Simulation summary

| crystal | system | method | effective coordination number of Pr | mean bond length of Pr [Å] | effective coordination number of Zr | mean bond length of Zr [Å] | effective coordination number of O | mean bond length of O [Å] |
|---|---|---|---|---|---|---|---|---|
| Pr-doped antipolar orthorhombic Pbca ZrO₂ with 18.8% Pr on the cation sites and 4.69% charge-compensating O vacancies on the O sites | zero external stress, random alloy modelled by one Zr₂₆Pr₆O₆₁ SQS | r2SCAN+rVV10 | 7.1 | 2.410 | 6.5 | 2.144 | 3.3 | 2.166 |